DFT results

r2SCAN+rVV10 predicts that Fe4Co in Fmmm has a net magnetization of 2.49 μ_B/atom.